Computed values

compound, symmetry, theory, remark, energy measured from that of the P1̄ ordering with an unlike-pair fraction of 50% [meV per atom]
Cd₂Ga₂Sn₃, P1̄, PET-OMAD-S (machine-learned potential), doubtful, -0.218